At the RPBE//r2SCAN+rVV10 level, the reaction C2H5* + H* → C2H6(g) (recombinative desorption) at two neighbouring top atoms (Al-C2H5 and Al-H) on otherwise H-covered AlN(0001) (H on three top atoms in four, 1.00 nm² cell) (remark: r2SCAN+rVV10 missed its lab check on barriers; the saddle covers only part of the step) shows a forward reaction barrier, Ea,fwd of 2.32 eV and a ΔE‡_overall, largest rise from any state to a subsequent one, desorption step included of 2.32 eV.

According to r2SCAN+rVV10, the reaction OH* + HCOOH → O2CH* + H2O (surface group's replacement) on hydroxylated anatase TiO2(001), OH_t density = 4.7 nm⁻² (t = terminal) (1.28 nm² simulation cell) has an interatomic distance of the newly created Ti-O bond in the reaction product of 2.05 Å.

According to HSE06, B on Si's site with added H near the interface of SiO2 on Si(001) (model 2) (0.6 Å into the amorphous SiO2 from interface 1) (remark: one site in one model; not checked against measurements) has a passivation energy E_pass vs. molecular H2 (EF = Ev + Eg/2 of Si, exothermic if negative) of -0.80 eV.

At the r2SCAN ΔSCF level, a Zn atom (with a share of the trapped electrons; neighbours O at 1.99, 2.00 and 2.19 Å; nearest metal Ga at 2.44 Å; 1.75 Å from the defect) at an O vacancy (charge 0; the missing O was bonded to 1 Ga and 3 Zn; nearest metals Ga at 1.6 Å, Zn at 1.7 Å, Zn at 2.6 Å, Zn at 2.8 Å and Ga at 3.2 Å) in amorphous Ga-Zn oxide (Ga:Zn = 1:5) (remark: not checked against measurements; a learned potential made the glass) shows a Zn 2p chemical shift in binding energy, referenced to the average of all Zn sites in the defect-free film of 0.10 eV.

At the LDA on r2SCAN+rVV10 geometries level, the 5-cation-layer free-standing R3 HfO2(111) slab (indexed on a 5.1 × 5.1 × 5.1 Å cell, with 2 × (O replaced by NH) on each face per 44 Å² cell, faces named by its polarization as cut) (remark: not checked against measurements) shows a relative energy of the parent bulk polymorph, referenced to bulk monoclinic P21/c of 182.9 meV per cation.

According to r2SCAN+rVV10, the band of the Hf-N stretch of N bonded to two C and Hf (mixed with the rock of CH3 bonded to N; symmetric N-C stretch of CH3 bonded to N; the higher in wavenumber of 2 such; one mode per cell) at the reacting site after the step O-H* + HfCp(NMe2)3 → O-Hf(C5H5)(NMe2)2* + HNMe2 on SiO2(101) (α-cristobalite, 4.9 single silanols/nm²) (slab model with a cell area of 1.6 nm²) (remark: such values missed their lab check in r2SCAN+rVV10; the product may have lower forms) has a harmonic frequency ω of 546 cm⁻¹ and a harmonic frequency with H replaced by D of 484 cm⁻¹.

At the r2SCAN+rVV10 level, Sn-doped layered hexagonal ZnO with charge-compensating cation vacancies (Sn on 2.08%, vacancies on 2.08% of cation sites), layers held flat (unstressed, disorder represented by a single Zn46SnO48 quasirandom cell) shows an effective coordination number (ECN) of Zn of 4.3, an average length of bonds to Zn of 2.017 Å, an effective coordination number (ECN) of Sn of 5.0, an average length of bonds to Sn of 2.005 Å, an effective coordination number (ECN) of O of 4.2 and an average length of bonds to O of 2.017 Å.

At the r2SCAN+rVV10 level, the reaction Hf(acac)* + 3 F* → Hf vacancy + HfF3(acac)(g) at a top Hf atom (originally bonded to 6 F) on HfF4(-111) (1.78 nm² cell) (remark: not checked against measurements) shows an etch product desorption energy of 3.53 eV.

At the TASK level, Ga vacancy near the interface of coherently strained Al0.25Ga0.75N on GaN(0001) (4.2 Å deep on the Al0.25Ga0.75N side of interface 1 with Ga-polar (0001) GaN, 4 N neighbours) (remark: one site in one model; a metastable level in HSE06; a broken-symmetry spin state; the same calculation in HSE06 missed its lab check) shows an Et − Ev (+1/0), GaN of 0.02 eV.

According to HSE06, Cr_Al in alpha-alumina (charge -2, spin 5/2, about C3 symmetry, nucleus: Cr with 3 O at 2.01 Å, part of the defect and with the most spin) (remark: transition-metal guests' couplings missed their lab check; the orbital term is left out, and may be large) has a smallest-magnitude principal value of the ⁵³Cr hyperfine tensor of 14.3 MHz, a ⁵³Cr principal hyperfine coupling constant (intermediate in magnitude) of 14.3 MHz, a ⁵³Cr hyperfine tensor eigenvalue with the largest absolute value of 17.6 MHz and a core spin-polarisation contribution to the ⁵³Cr Fermi contact term of 47.0 MHz.

At the r²SCAN level, an O atom (bonded to 2 In and 2 Ga at 1.94 to 2.36 Å) in amorphous oxide of In and Ga in the atomic ratio 1:2 (melt-quench model no. 7, without defects) (remark: such values missed their lab check; a learned potential made the glass; the sign means little, as η is near 1) shows a nuclear quadrupole coupling constant C_Q of ¹⁷O of -2.31 MHz and an EFG asymmetry parameter η of 0.93.

At the rev-vdW-DF2 level, the reaction Ti(N(CH3)2)2Cl2(g) + 2 (CH3)2NNH2(g) → TiN(s) + 4 CH3NCH2(g) + 2 H2(g) + 1/6 N2(g) + 2 HCl(g) + 2/3 NH3(g) (remark: this method missed its lab check, putting depositions too far uphill) shows a reaction energy (electronic) of 2.91 eV, a Gibbs free energy change at 200 °C for gaseous reactants and products each at 1 bar of -1.89 eV, a Gibbs free energy change at 300 °C for gaseous reactants and products each at 1 bar of -2.68 eV and a Gibbs free energy change at 400 °C for gaseous reactants and products each at 1 bar of -3.49 eV.

According to ωB97M-V with measured sublimation enthalpies, the reaction Ni(Me-amd)2(g) + 4 Zn(C2H5)2(g) → Ni(s) + 4 Zn(g) + 10 C2H4(g) + 4 HCN(g) + 7 H2(g) (Me-amd: N,N'-dimethylacetamidinate) (remark: this method missed its lab check) has a reaction enthalpy ΔH at T = 298 K of 13.42 eV.

At the HISS level, a non-defective N atom near the Si3N4/Si(001) interface (0.1 Å into the Si from interface 1, total charge +1, reaction: H in a bond of the channel → H on the interface's N) (remark: one path at one site in one model; not checked against measurements) shows an activation barrier in the forward direction of 1.31 eV.

According to r²SCAN, W_i in normal spinel magnesium aluminate (remark: the spin is unsure; a lower state may be missing) has an unpaired-electron count n_unp at a net charge of -2 of 0.0, an on-site magnetic moment of W in the +4 charge state, integrated over the PAW sphere of 1.64 μ_B, an on-site magnetic moment of W in the +3 charge state, integrated over the PAW sphere of 2.48 μ_B, an on-site magnetic moment of W in the +2 charge state, integrated over the PAW sphere of 1.69 μ_B, an on-site magnetic moment of W in the +1 charge state, integrated over the PAW sphere of 0.83 μ_B and an on-site magnetic moment of W in the -1 charge state, integrated over the PAW sphere of 0.67 μ_B.

At the r2SCAN-D4/SMD//B3LYP-D4 with no outer waters level, the aqueous conversion of [Mo(C2H4NO2)(H2O)4]²⁺ (octahedral, quartet, ligand bound by 1 amine N and 1 carboxyl O) to [Mo(C2H5NO2)(OH)(H2O)4]²⁺ (octahedral, quartet, ligand bound by 1 carboxyl O, protonated at amine N) (balanced by liquid water; ligand, in any protonation state: glycinate) (remark: not checked against measurements) shows a ΔG° at 25 °C of 4.6 kJ mol⁻¹.